Simulation summary

crystal & symmetry & theory & ρ$_{calc}$ [g/cc] & ΔE vs. competing phases [meV per atom] & cohesive energy per atom [eV atom⁻¹] \\
\hline
NPaSe & P4/nmm, No. 129 & DFT-r2SCAN & 10.11 & -218 & 6.58 \\